Relaxed structures from a DFT study of interstitial C at the Si core of the 90° Shockley partial in SiC (F-43m)

They can include metastable forms and reference structures, such as a clean host or a free molecule. Learned potentials proposed many of the starting structures, and made any amorphous part.

The defect in the dipole's cell (C289Si288), relaxed in r2SCAN:
577
Lattice="15.0888 -15.1411 0.0158 16.9147 15.1411 -0.0209 0 0 12.3218" pbc="T T T"
C 12.055 -10.419 0.012
Si 13.836 -9.781 0.009
Si 19.142 -9.735 0.011
C 8.446 -7.885 0.023
C 13.825 -7.886 0.011
C 19.136 -7.864 0.013
Si 15.608 -7.255 0.009
Si 20.906 -7.251 0.021
Si 10.244 -7.244 0.021
C 15.648 -5.365 0.008
C 20.929 -5.379 0.017
C 10.276 -5.335 0.028
Si 22.702 -4.786 0.028
Si 6.63 -4.67 0.031
Si 12.091 -4.72 0.016
Si 17.433 -4.733 0.007
C 22.756 -2.901 0.026
C 27.849 -2.921 0.005
C 6.595 -2.77 0.034
C 12.194 -2.829 0.015
Si 14.028 -2.204 0.008
Si 8.479 -2.057 0.037
C 14.274 -0.32 0.001
Si 10.741 0.378 0.046
C 16.266 2.207 0
C 27.268 2.154 0.002
C 10.981 2.254 0.008
Si 18.071 2.842 -0.004
Si 7.572 2.904 0.011
Si 12.764 2.851 0.007
C 12.839 4.73 0.011
C 18.149 4.733 0.002
C 23.549 4.682 0.029
C 7.577 4.773 0.005
Si 25.352 5.33 0.006
Si 9.341 5.375 0.009
Si 14.611 5.358 0.006
Si 19.949 5.357 0.005
C 9.34 7.233 0.009
C 14.629 7.241 0.008
C 19.971 7.256 0.002
Si 11.104 7.845 0.026
Si 16.397 7.88 0
Si 21.764 7.896 0.008
C 16.365 9.769 -0.006
C 21.749 9.801 -0.003
Si 12.83 10.35 0.006
Si 18.132 10.407 -0.011
Si 23.543 2.756 0.064
C 11.083 9.709 0.051
Si 24.526 -2.325 0.17
C 8.977 -0.243 0.376
C 25.059 -0.501 0.604
C 26.593 -0.496 1.312
C 5.196 -0.276 1.439
C 13.052 -12.939 1.54
Si 14.813 -12.298 1.539
C 14.738 -10.408 1.546
C 20.025 -10.359 1.544
Si 16.503 -9.77 1.546
C 16.491 -7.884 1.549
C 18.293 -5.366 1.549
Si 14.775 -4.734 1.55
C 20.151 -2.866 1.542
C 3.826 -2.822 1.543
C 14.888 -2.844 1.545
Si 16.701 -2.206 1.537
Si 5.612 -2.145 1.53
C 22.171 -0.381 1.488
C 11.632 -0.301 1.543
C 16.948 -0.32 1.513
Si 3.43 0.336 1.486
Si 13.44 0.321 1.538
Si 18.764 0.311 1.493
Si 30.178 0.309 1.498
C 3.25 2.23 1.514
C 13.616 2.209 1.543
C 18.958 2.2 1.526
Si 26.268 2.725 1.55
Si 15.406 2.842 1.539
Si 20.793 2.805 1.532
Si 4.971 2.916 1.513
C 15.485 4.729 1.544
C 20.845 4.71 1.543
C 26.244 4.663 1.54
Si 6.698 5.393 1.544
Si 17.269 5.364 1.541
C 17.289 7.255 1.541
Si 13.746 7.865 1.55
Si 19.072 7.89 1.539
C 13.716 9.744 1.549
C 19.045 9.784 1.532
Si 15.466 10.391 1.534
Si 20.828 10.429 1.531
C 15.377 12.278 1.518
Si 17.117 12.928 1.511
C 16.898 14.821 1.494
Si 11.132 -9.809 1.556
C 11.133 -7.894 1.561
C 21.778 -7.887 1.558
Si 12.932 -7.26 1.554
Si 23.547 -7.295 1.56
Si 7.549 -7.236 1.566
Si 18.26 -7.246 1.552
C 12.973 -5.362 1.556
C 23.544 -5.447 1.564
C 7.562 -5.314 1.563
Si 25.294 -4.84 1.628
Si 9.379 -4.689 1.575
Si 20.068 -4.75 1.553
C 9.439 -2.803 1.583
Si 21.926 -2.271 1.555
Si 26.969 -2.332 1.552
Si 11.311 -2.184 1.553
C 8.417 2.336 1.592
Si 10.174 2.899 1.563
C 10.211 4.764 1.556
Si 22.654 5.329 1.568
Si 11.977 5.364 1.554
C 11.986 7.231 1.562
C 22.67 7.251 1.551
C 25.266 -2.997 1.715
C 24.383 2.106 1.655
Si 23.921 0.232 1.867
Si 8.288 0.508 1.946
Si 6.073 0.478 2.885
C 2.634 -0.307 3.046
C 29.281 -0.339 2.998
Si 21.341 0.27 3.018
Si 27.403 0.262 2.957
Si 14.47 12.914 3.049
C 15.715 -12.928 3.077
Si 17.462 -12.285 3.074
C 12.051 -10.428 3.091
C 17.393 -10.401 3.085
Si 13.833 -9.785 3.087
Si 19.145 -9.754 3.088
C 8.446 -7.892 3.104
C 13.825 -7.891 3.092
C 19.13 -7.883 3.091
Si 15.608 -7.256 3.089
Si 20.894 -7.271 3.094
Si 10.245 -7.247 3.108
C 15.649 -5.367 3.089
C 20.905 -5.414 3.092
C 10.274 -5.334 3.12
Si 22.671 -4.845 3.097
Si 12.09 -4.721 3.1
Si 17.433 -4.732 3.088
Si 6.665 -4.639 3.092
C 22.678 -3.019 3.091
C 27.852 -2.906 3.099
C 12.188 -2.825 3.098
C 17.538 -2.845 3.081
C 6.662 -2.671 3.086
Si 2.88 -2.198 3.069
Si 14.036 -2.199 3.086
Si 19.327 -2.22 3.079
Si 8.629 -2.122 3.145
C 14.315 -0.315 3.062
C 19.547 -0.333 3.055
Si 0.829 0.322 3.051
Si 10.908 0.334 3.12
Si 16.111 0.321 3.059
C 11.014 2.234 3.104
C 16.281 2.21 3.072
C 21.656 2.157 3.095
C 27.243 2.16 3.061
C 5.836 2.331 3.054
Si 18.083 2.841 3.07
Si 29.032 2.815 3.055
Si 12.788 2.851 3.091
Si 7.574 2.957 3.117
C 12.845 4.733 3.093
C 18.157 4.735 3.078
C 23.545 4.68 3.129
C 7.576 4.808 3.104
Si 25.353 5.324 3.09
Si 9.341 5.401 3.089
Si 14.617 5.361 3.086
Si 19.956 5.359 3.082
C 14.631 7.243 3.088
C 9.339 7.253 3.09
C 19.979 7.265 3.08
Si 11.109 7.846 3.107
Si 16.399 7.882 3.081
Si 21.775 7.906 3.085
C 11.094 9.698 3.132
C 16.365 9.77 3.075
C 21.77 9.83 3.075
Si 12.831 10.356 3.094
Si 18.131 10.407 3.069
C 18.035 12.296 3.055
Si 23.532 2.757 3.184
Si 24.36 -2.348 3.267
C 9.149 -0.284 3.355
C 23.846 -0.514 3.73
C 22.306 -0.501 4.404
C 26.735 -0.383 4.542
C 5.35 -0.257 4.507
C 13.038 -12.942 4.615
Si 14.806 -12.302 4.615
C 14.733 -10.412 4.626
C 20.03 -10.366 4.632
Si 11.152 -9.79 4.636
Si 16.5 -9.773 4.623
C 11.147 -7.888 4.642
C 16.489 -7.887 4.629
C 21.775 -7.869 4.641
Si 12.939 -7.256 4.634
Si 23.547 -7.281 4.648
Si 7.549 -7.235 4.642
Si 18.257 -7.249 4.628
C 12.98 -5.361 4.636
C 18.289 -5.371 4.628
C 7.559 -5.302 4.642
Si 20.061 -4.762 4.629
Si 14.78 -4.732 4.63
C 20.138 -2.889 4.623
C 3.835 -2.814 4.612
C 14.892 -2.841 4.626
Si 21.909 -2.327 4.613
Si 26.964 -2.274 4.629
Si 16.702 -2.202 4.622
Si 5.621 -2.148 4.593
C 11.783 -0.303 4.619
C 16.934 -0.316 4.613
Si 3.496 0.345 4.561
Si 13.524 0.325 4.619
Si 18.74 0.317 4.6
Si 30.153 0.307 4.556
C 3.263 2.23 4.597
C 13.652 2.218 4.625
C 18.945 2.206 4.616
Si 15.43 2.849 4.618
Si 20.773 2.82 4.62
Si 26.339 2.804 4.636
Si 4.984 2.901 4.602
Si 10.206 2.951 4.632
C 15.497 4.737 4.624
C 20.839 4.721 4.627
C 26.28 4.706 4.624
C 10.22 4.798 4.625
Si 22.648 5.34 4.65
Si 6.691 5.417 4.628
Si 11.991 5.381 4.634
Si 17.277 5.368 4.62
C 11.992 7.243 4.644
C 17.294 7.259 4.62
C 22.667 7.259 4.632
Si 13.752 7.87 4.629
Si 19.076 7.89 4.619
C 13.722 9.743 4.628
C 19.047 9.787 4.61
Si 15.468 10.396 4.613
Si 20.829 10.43 4.61
C 15.376 12.285 4.596
Si 17.117 12.931 4.589
C 16.887 14.822 4.556
C 23.547 -5.427 4.65
Si 25.304 -4.827 4.686
Si 9.382 -4.68 4.671
C 25.281 -2.975 4.74
C 9.428 -2.75 4.724
Si 11.355 -2.163 4.657
C 24.556 2.14 4.74
C 8.454 2.323 4.67
Si 24.989 0.258 4.951
Si 8.838 0.516 5.005
Si 21.512 0.261 6.048
Si 17.455 -12.283 6.149
Si 2.89 -2.194 6.149
C 2.65 -0.304 6.107
C 19.632 -0.335 6.102
C 29.363 -0.342 6.113
Si 0.824 0.322 6.117
Si 27.569 0.261 6.075
Si 6.04 0.376 6.1
Si 10.944 0.503 6.062
C 21.687 2.159 6.138
C 5.868 2.268 6.142
Si 29.044 2.825 6.15
Si 18.136 10.412 6.15
C 18.043 12.302 6.134
Si 14.476 12.906 6.137
C 15.71 -12.928 6.151
C 12.056 -10.422 6.175
C 17.392 -10.396 6.161
Si 13.837 -9.782 6.17
Si 19.142 -9.736 6.16
C 8.446 -7.885 6.185
C 13.827 -7.888 6.174
C 19.136 -7.863 6.167
Si 10.248 -7.252 6.183
Si 15.609 -7.255 6.17
Si 20.902 -7.241 6.175
C 15.65 -5.364 6.171
C 20.928 -5.372 6.175
C 10.284 -5.344 6.19
Si 22.702 -4.783 6.188
Si 6.608 -4.699 6.176
Si 12.1 -4.725 6.178
Si 17.435 -4.731 6.168
C 22.756 -2.898 6.187
C 27.85 -2.918 6.166
C 6.533 -2.805 6.167
C 12.212 -2.834 6.179
C 17.543 -2.842 6.163
Si 8.334 -2.167 6.215
Si 14.048 -2.201 6.17
Si 19.339 -2.218 6.155
C 14.319 -0.317 6.169
Si 16.105 0.323 6.159
C 16.281 2.212 6.162
C 27.268 2.154 6.163
C 11.079 2.354 6.167
Si 18.08 2.844 6.157
Si 23.543 2.756 6.225
Si 12.833 2.901 6.167
Si 7.574 2.961 6.164
C 18.154 4.735 6.163
C 23.549 4.682 6.191
C 7.572 4.809 6.169
C 12.87 4.767 6.17
Si 25.352 5.328 6.168
Si 9.342 5.396 6.168
Si 14.633 5.38 6.166
Si 19.951 5.356 6.166
C 9.34 7.247 6.171
C 14.64 7.256 6.169
C 19.969 7.255 6.163
Si 11.107 7.854 6.187
Si 16.405 7.89 6.161
Si 21.759 7.888 6.169
C 11.085 9.716 6.212
C 16.37 9.777 6.155
C 21.737 9.791 6.157
Si 12.832 10.355 6.167
Si 24.526 -2.324 6.331
C 7.791 -0.298 6.29
C 25.059 -0.5 6.765
C 26.592 -0.495 7.472
C 11.63 -0.274 7.648
C 16.902 14.822 7.643
C 13.053 -12.939 7.699
Si 14.813 -12.298 7.697
C 14.739 -10.409 7.706
C 20.021 -10.348 7.692
Si 11.133 -9.81 7.718
Si 16.504 -9.769 7.704
C 11.135 -7.896 7.723
C 16.493 -7.883 7.709
C 21.772 -7.863 7.714
Si 12.934 -7.26 7.717
Si 23.547 -7.286 7.722
Si 7.548 -7.234 7.727
Si 18.261 -7.245 7.709
C 12.976 -5.361 7.72
C 18.295 -5.365 7.709
C 23.545 -5.441 7.726
C 7.555 -5.302 7.717
Si 9.376 -4.678 7.71
Si 14.779 -4.733 7.713
Si 20.068 -4.748 7.714
C 20.152 -2.865 7.705
C 3.825 -2.817 7.707
C 9.417 -2.754 7.69
C 14.892 -2.842 7.712
Si 21.927 -2.27 7.717
Si 26.969 -2.33 7.713
Si 11.317 -2.159 7.683
Si 16.703 -2.205 7.703
Si 5.6 -2.143 7.71
C 22.171 -0.38 7.651
C 5.232 -0.256 7.651
C 16.944 -0.319 7.69
Si 3.435 0.347 7.666
Si 13.454 0.334 7.68
Si 18.763 0.312 7.663
Si 30.18 0.309 7.653
C 3.246 2.237 7.673
C 13.64 2.22 7.705
C 18.958 2.2 7.692
C 8.421 2.346 7.712
Si 26.269 2.725 7.711
Si 15.422 2.848 7.702
Si 20.793 2.806 7.696
Si 4.959 2.93 7.661
Si 10.202 2.918 7.708
C 15.493 4.735 7.706
C 20.845 4.71 7.705
C 26.244 4.664 7.702
C 10.211 4.777 7.712
Si 22.654 5.329 7.73
Si 6.683 5.43 7.693
Si 11.986 5.374 7.712
Si 17.274 5.368 7.703
C 11.988 7.238 7.722
C 17.292 7.259 7.702
C 22.669 7.252 7.713
Si 13.75 7.87 7.71
Si 19.074 7.891 7.701
C 13.718 9.748 7.71
C 19.045 9.787 7.694
Si 15.469 10.394 7.696
Si 20.826 10.429 7.696
C 15.379 12.281 7.678
Si 17.121 12.93 7.672
Si 25.295 -4.837 7.79
C 24.383 2.107 7.817
C 25.267 -2.994 7.876
Si 8.231 0.529 7.862
Si 23.921 0.232 8.029
Si 27.403 0.262 9.116
C 15.708 -12.926 9.236
Si 17.452 -12.278 9.236
C 17.391 -10.396 9.244
Si 13.834 -9.785 9.248
Si 19.142 -9.746 9.246
C 12.173 -2.806 9.245
C 17.539 -2.847 9.245
C 6.66 -2.656 9.246
Si 2.879 -2.194 9.241
Si 14.022 -2.197 9.245
Si 19.328 -2.222 9.243
C 2.606 -0.302 9.201
C 9.166 -0.295 9.176
C 14.255 -0.311 9.242
C 19.546 -0.334 9.221
C 29.281 -0.339 9.155
Si 0.812 0.323 9.206
Si 16.083 0.322 9.233
Si 21.341 0.27 9.182
Si 10.889 0.356 9.23
Si 5.963 0.548 9.181
C 11.013 2.236 9.24
C 16.273 2.21 9.242
C 27.243 2.16 9.222
C 5.799 2.394 9.215
Si 18.079 2.84 9.236
Si 29.033 2.815 9.216
Si 12.787 2.853 9.245
Si 7.543 3.028 9.226
C 18.155 4.734 9.241
C 7.565 4.851 9.236
Si 9.343 5.405 9.25
Si 14.616 5.361 9.246
Si 19.955 5.359 9.245
C 14.63 7.242 9.248
C 19.979 7.265 9.241
Si 16.398 7.881 9.242
Si 21.775 7.908 9.249
C 16.365 9.769 9.236
C 21.77 9.833 9.237
Si 18.131 10.407 9.233
C 18.035 12.296 9.218
Si 14.47 12.914 9.21
C 12.052 -10.427 9.252
C 8.445 -7.885 9.265
C 13.827 -7.891 9.254
C 19.13 -7.878 9.25
Si 15.609 -7.257 9.251
Si 20.894 -7.265 9.259
Si 10.242 -7.237 9.262
C 15.65 -5.368 9.252
C 20.905 -5.41 9.256
C 10.266 -5.314 9.264
Si 22.672 -4.843 9.26
Si 12.086 -4.708 9.254
Si 17.434 -4.734 9.25
Si 6.661 -4.635 9.26
C 22.679 -3.018 9.253
C 27.853 -2.905 9.26
Si 8.612 -2.127 9.276
C 21.656 2.157 9.258
Si 23.532 2.757 9.347
C 12.843 4.732 9.25
C 23.546 4.681 9.291
Si 25.353 5.327 9.251
C 9.341 7.255 9.252
Si 11.11 7.846 9.269
C 11.095 9.698 9.293
Si 12.831 10.356 9.256
Si 24.361 -2.348 9.429
C 23.847 -0.514 9.891
Si 8.135 0.585 10.378
C 22.308 -0.502 10.565
C 26.737 -0.383 10.703
C 5.203 -0.242 10.7
Si 3.42 0.35 10.738
Si 30.147 0.306 10.716
C 8.412 2.362 10.731
C 16.873 14.821 10.715
C 13.035 -12.942 10.776
Si 14.803 -12.301 10.777
C 14.733 -10.411 10.787
C 20.021 -10.344 10.796
Si 11.151 -9.785 10.795
Si 16.501 -9.772 10.787
C 11.143 -7.879 10.798
C 16.49 -7.887 10.791
C 21.777 -7.871 10.805
Si 12.937 -7.25 10.793
Si 18.258 -7.251 10.792
Si 23.549 -7.284 10.812
Si 7.548 -7.227 10.806
C 12.974 -5.353 10.792
C 18.29 -5.374 10.791
C 23.547 -5.43 10.812
C 7.558 -5.293 10.805
Si 20.063 -4.764 10.793
Si 25.304 -4.828 10.848
Si 9.377 -4.665 10.823
Si 14.776 -4.73 10.79
C 20.14 -2.891 10.786
C 3.844 -2.81 10.78
C 14.882 -2.84 10.785
C 9.444 -2.747 10.837
Si 21.91 -2.328 10.775
Si 26.964 -2.275 10.791
Si 11.318 -2.167 10.81
Si 16.694 -2.205 10.782
Si 5.644 -2.115 10.791
C 11.604 -0.286 10.816
C 16.917 -0.319 10.775
Si 13.423 0.327 10.8
Si 18.731 0.315 10.762
C 3.241 2.24 10.76
C 13.616 2.211 10.79
C 18.941 2.205 10.779
Si 15.406 2.842 10.784
Si 20.771 2.82 10.783
Si 26.34 2.805 10.796
Si 4.955 2.936 10.776
Si 10.18 2.902 10.773
C 15.485 4.729 10.786
C 20.838 4.721 10.789
C 26.28 4.708 10.784
C 10.211 4.765 10.784
Si 22.647 5.342 10.811
Si 6.691 5.414 10.795
Si 11.978 5.364 10.795
Si 17.27 5.363 10.783
C 11.987 7.23 10.805
C 17.29 7.255 10.782
C 22.668 7.261 10.793
Si 13.747 7.862 10.791
Si 19.074 7.89 10.781
C 13.719 9.737 10.789
C 19.049 9.786 10.773
Si 15.465 10.392 10.775
Si 20.833 10.436 10.777
C 15.372 12.281 10.757
Si 17.111 12.929 10.751
C 25.282 -2.976 10.901
C 24.557 2.14 10.901
Si 24.991 0.258 11.112
C 7.673 -0.255 11.85
Si 21.513 0.26 12.207
Si 27.569 0.261 12.238
Si 6.003 0.413 12.235
C 15.703 -12.927 12.316
Si 17.45 -12.28 12.318
C 17.391 -10.394 12.327
C 17.541 -2.845 12.321
Si 2.883 -2.195 12.311
Si 19.338 -2.219 12.315
C 2.595 -0.307 12.275
C 19.633 -0.337 12.259
C 29.362 -0.343 12.276
Si 0.8 0.32 12.284
Si 16.079 0.319 12.314
C 21.688 2.158 12.298
C 5.835 2.293 12.297
Si 29.043 2.826 12.311
C 18.036 12.296 12.294
Si 14.474 12.904 12.298
